Simulation summary

Cu segregated to the Σ17 (530)[001] symmetrical tilt grain boundary in body-centered cubic Mo, substitutional at Mo site, 1.15 solute atoms/nm² / r2SCAN / d_min(Cu-Mo) 2.46 Å / net atomic charge of the Cu solute from Bader analysis -0.54 e / expansion normal to the boundary relative to the clean boundary -0.04 Å